First-principles data

* Sr3Zr2O7 [I4/mmm, tetragonal]: r2SCANh formation energy per atom -3.5 eV/atom
* La5Sb4P [R-3m, rhombohedral]: r2SCAN+rVV10 formation energy per atom -1.6 eV/atom
* Ba3Sc2P4 [Pnna, orthorhombic]: r2SCAN formation energy per atom -1.4 eV/atom
* Lu3O4 [P-1, triclinic]: r2SCAN formation energy per atom -3.6 eV/atom
* Hf3In2Ga [Cmmm]: r2SCAN formation energy per atom -0.3 eV/atom
* Zn4HfN4 [C2/m, monoclinic]: r2SCAN formation energy per atom -0.5 eV/atom
* Bi2VO4 [P21/c]: r2SCAN+U+rVV10 formation energy per atom -1.7 eV/atom
* Ag2MnV3Se2S6 [R3m, rhombohedral]: r2SCAN+rVV10 formation energy per atom -0.8 eV/atom
* WPN3 [P-6m2, hexagonal]: r2SCAN+rVV10 formation energy per atom -0.4 eV/atom
* BiGaO3 [Pm]: r2SCAN+rVV10 formation energy per atom -1.7 eV/atom
* CaAg2VO4 [P-1], no spin: r2SCAN+U formation energy per atom -2.0 eV/atom
* Mn4Co8Ge3P [I4/mmm, tetragonal]: r2SCAN formation energy per atom -0.3 eV/atom